Computed values

Crystal & Symmetry & Functional & Unit cell dimension a [Å] & Lattice constant b [Å] & Unit-cell parameter c [Å] \\
\hline
monoclinic Ga8N3P3Sb2 & Pm, no. 6 & DFT-r2SCAN & 6.826 & 3.810 & 12.39 \\